Calculated properties

- AlSi2Ta5 (I4/mcm), germanium on the silicon site (GeSi), 25% Ge-doped: DFT (PBEsol) DOS near EF (about ±0.4 eV) 0.296 states/eV per atom